DFT results

crystal; space group; system; method; remark; result
Ga2Te2ClBr; P1; P1 order; rVV10; -; "harmonic mean of the directional hole effective masses 0.619 m0; total energy with respect to the Cm-ordered phase 0.749 meV/atom"
CdAg2S2; P21/c, #14; -; SOGGA; doubtful: the gap is so narrow that the bands may be inverted; harmonic mean of the directional hole effective masses 1.039 m0
HfMnCu2S4; I-42m, #121; (010)-plane biaxial strain: +2%, cell clamped out of plane; GGA-PBEsol; doubtful; harmonic mean of the directional hole effective masses 1.195 m0
C6H18AlCl3N2; Pnma, #62; +2% uniaxial deformation along [100]; r2SCAN+D3(BJ); doubtful; harmonic mean of the directional hole effective masses 3.087 m0
LaFCl2; R3m, #160; +1% uniaxial deformation along [1-100]; rSCAN; -; harmonic mean of the directional hole effective masses 1.316 m0
Y3Ta2N5O2; I4/mmm; -; EV93; doubtful; harmonic mean of the directional hole effective masses 0.241 m0
RbF; Fm-3m; on the lattice of CsF; GGA-PBEsol; doubtful; harmonic mean of the directional hole effective masses 3.259 m0
β-GaAgO2; -; (100)-plane biaxial strain: +1%; GGA-PBEsol; doubtful: the gap is so narrow that the bands may be inverted; harmonic mean of the directional hole effective masses 3.258 m0